Computed values

| Crystal | Case | Method | Remark | Average P–host bond length in the topmost atomic layer [Å] |
|---|---|---|---|---|
| adsorbate-free diamond(001)-2×1 | neutral P atom on C's site, 1.01 nm² surface cell | r2SCAN+rVV10 | a carrier lies partly on the slab's underside; includes a rearrangement of the surface; the reference's carrier lies at the surface, so it depends on that one's depth | 1.86 |